DFT results

gas-phase dissociative ionization e⁻ + SiH2=NH → SiH2 + NH⁺ + 2 e⁻, parent molecule: silanimine
functional: PBE0-D3(BJ)//ωB97X-D3(BJ)
remark: not checked against measurements; a ground state's spin is unsure
thermochemical threshold E_th(0 K): 18.28 eV